| crystal | symmetry | functional | result |
|---|---|---|---|
| HgP2 | P63/mmc | r2SCAN+rVV10 | field gradient Vzz (Hg) 8.22 ×10²¹ V/m²; field gradient's asymmetry (Hg) 0.00; quadrupole coupling size (Hg) 76.9 MHz; highest NQR line (Hg) 38.5 MHz |
| tetragonal BaIrLa2Sr | No. 123 | DFT-r2SCAN | field gradient Vzz (La) -8.95 ×10²¹ V/m²; field gradient's asymmetry (La) 0.43; quadrupole coupling size (La) 44.6 MHz; highest NQR line (La) 9.37 MHz |
| Li5AuO4 | C2/m | DFT-r2SCAN | field gradient Vzz (Au) 22.8 ×10²¹ V/m²; field gradient's asymmetry (Au) 0.09; quadrupole coupling size (Au) 301 MHz; highest NQR line (Au) 151 MHz |
| trigonal Au2InMg2Sr | No. 164 | DFT-r2SCAN | field gradient Vzz (Au) 7.66 ×10²¹ V/m²; field gradient's asymmetry (Au) 0.00; quadrupole coupling size (Au) 101 MHz; highest NQR line (Au) 50.7 MHz |
| La2Pt3AuGe4 | P-4m2 | DFT-r2SCAN | field gradient Vzz (Au) -5.84 ×10²¹ V/m²; field gradient's asymmetry (Au) 0.00 |
| orthorhombic AuSn3Y2 | No. 69 | DFT-r2SCAN | field gradient Vzz (Au) 8.45 ×10²¹ V/m²; field gradient's asymmetry (Au) 0.92; quadrupole coupling size (Au) 112 MHz; highest NQR line (Au) 63.3 MHz |
| orthorhombic AuCaSn | No. 44 | DFT-r2SCAN | field gradient Vzz (Au) 39.2 ×10²¹ V/m²; field gradient's asymmetry (Au) 0.05; quadrupole coupling size (Au) 518 MHz; highest NQR line (Au) 259 MHz |
| BaCaZn | I4mm | DFT-r2SCAN | field gradient Vzz (Ca) 1.39 ×10²¹ V/m²; field gradient's asymmetry (Ca) 0.00 |
| BaIr2GaB | I4mm | DFT-r2SCAN | field gradient Vzz (Ir) 40.4 ×10²¹ V/m²; field gradient's asymmetry (Ir) 0.31 |
| BaAgAu | P-6m2 | DFT-r2SCAN | field gradient Vzz (Au) 24.4 ×10²¹ V/m²; field gradient's asymmetry (Au) 0.00; quadrupole coupling size (Au) 323 MHz; highest NQR line (Au) 161 MHz |
| tetragonal LaNbY | No. 129 | DFT-r2SCAN | field gradient Vzz (La) -4.64 ×10²¹ V/m²; field gradient's asymmetry (La) 0.00; quadrupole coupling size (La) 23.1 MHz; highest NQR line (La) 4.96 MHz; field gradient Vzz (Y) -2.74 ×10²¹ V/m² |
| monoclinic Ag3AuSr3 | No. 12 | DFT-r2SCAN | field gradient Vzz (Au) 16.5 ×10²¹ V/m²; field gradient's asymmetry (Au) 0.39; quadrupole coupling size (Au) 219 MHz; highest NQR line (Au) 112 MHz |
| hexagonal AuScZn4 | No. 191 | DFT-r2SCAN | field gradient Vzz (Au) -14.1 ×10²¹ V/m²; field gradient's asymmetry (Au) 0.00 |
| rhombohedral AlAu6Ba | No. 166 | DFT-r2SCAN | field gradient Vzz (Au) -12.2 ×10²¹ V/m²; field gradient's asymmetry (Au) 0.17 |
| PbCoOsO6 | P312 | r2SCAN+U | field gradient Vzz (Os) -17.1 ×10²¹ V/m²; field gradient's asymmetry (Os) 0.00; quadrupole coupling size (Os) 355 MHz; highest NQR line (Os) 178 MHz |
| Ca2Ni3IrSb4 | P-4m2 | DFT-r2SCAN | field gradient Vzz (Ir) -8.03 ×10²¹ V/m²; field gradient's asymmetry (Ir) 0.00 |
| orthorhombic AlIr2Mg2 | No. 71 | DFT-r2SCAN | field gradient Vzz (Ir) -41.9 ×10²¹ V/m²; field gradient's asymmetry (Ir) 0.18 |
| rhombohedral AuLaPdZn | No. 160 | DFT-r2SCAN | field gradient Vzz (Au) 20.9 ×10²¹ V/m²; field gradient's asymmetry (Au) 0.00; quadrupole coupling size (Au) 276 MHz; highest NQR line (Au) 138 MHz |
| rhombohedral Br6KOs | No. 166 | r2SCAN+rVV10 | field gradient Vzz (Os) 2.99 ×10²¹ V/m²; field gradient's asymmetry (Os) 0.00 |
| orthorhombic IrMnO4 | No. 65 | r2SCAN+U | field gradient Vzz (Mn) 2.40 ×10²¹ V/m²; field gradient's asymmetry (Mn) 0.93; quadrupole coupling size (Mn) 19.1 MHz; highest NQR line (Mn) 5.11 MHz; field gradient Vzz (Ir) 20.2 ×10²¹ V/m²; field gradient's asymmetry (Ir) 0.58 |
| monoclinic AsAuTe4 | No. 12 | r2SCAN+rVV10 | field gradient Vzz (Au) 2.17 ×10²¹ V/m²; field gradient's asymmetry (Au) 0.25; quadrupole coupling size (Au) 28.8 MHz; highest NQR line (Au) 14.5 MHz |
| monoclinic CaPtSn4 | No. 11 | DFT-r2SCAN | field gradient Vzz (Pt) -2.43 ×10²¹ V/m²; field gradient's asymmetry (Pt) 0.21 |
| CaPtSn | Pnma | DFT-r2SCAN | field gradient Vzz (Pt) 19.0 ×10²¹ V/m²; field gradient's asymmetry (Pt) 0.36 |
| tetragonal Al4IrNpSi2 | No. 123 | DFT-r2SCAN | field gradient Vzz (Ir) 11.3 ×10²¹ V/m²; field gradient's asymmetry (Ir) 0.23; quadrupole coupling size (Ir) 223 MHz; highest NQR line (Ir) 113 MHz |
| Ir4PtGa5 | P4/mmm | DFT-r2SCAN | field gradient Vzz (Pt) 7.63 ×10²¹ V/m²; field gradient's asymmetry (Pt) 0.00 |
| orthorhombic NiPtSr2 | No. 38 | DFT-r2SCAN | field gradient Vzz (Pt) 13.2 ×10²¹ V/m²; field gradient's asymmetry (Pt) 0.65 |
| orthorhombic IrS4Y6 | No. 63 | DFT-r2SCAN | field gradient Vzz (Ir) -32.6 ×10²¹ V/m²; field gradient's asymmetry (Ir) 0.53; quadrupole coupling size (Ir) 643 MHz; highest NQR line (Ir) 337 MHz |
| orthorhombic AgAuRhSc | No. 47 | DFT-r2SCAN | field gradient Vzz (Au) 17.2 ×10²¹ V/m²; field gradient's asymmetry (Au) 0.36; quadrupole coupling size (Au) 228 MHz; highest NQR line (Au) 116 MHz |
| tetragonal AuBa2CaSr | No. 123 | DFT-r2SCAN | field gradient Vzz (Au) -13.1 ×10²¹ V/m²; field gradient's asymmetry (Au) 0.00; quadrupole coupling size (Au) 174 MHz; highest NQR line (Au) 86.8 MHz |
| Sr8Ag2Zn | Cm | DFT-r2SCAN | field gradient Vzz (Ag) -6.40 ×10²¹ V/m²; field gradient's asymmetry (Ag) 0.50; field gradient Vzz (Zn) 1.63 ×10²¹ V/m²; field gradient's asymmetry (Zn) 0.35; quadrupole coupling size (Zn) 4.82 MHz; highest NQR line (Zn) 1.41 MHz |
| monoclinic Pd4PtTi2 | No. 12 | DFT-r2SCAN | field gradient Vzz (Pt) -29.9 ×10²¹ V/m²; field gradient's asymmetry (Pt) 0.26 |
| CaLaIr2Zn | Imm2 | DFT-r2SCAN | field gradient Vzz (Ir) -36.0 ×10²¹ V/m²; field gradient's asymmetry (Ir) 0.57; quadrupole coupling size (Ir) 711 MHz; highest NQR line (Ir) 374 MHz |